Computed values

formula  space group  functional  remark  highest phonon wavenumber at q = 0 (without LO–TO splitting) [cm⁻¹]
AuN₂Te  P1̄, No. 2  r2SCAN+rVV10  has imaginary modes; without LO-TO splitting  2396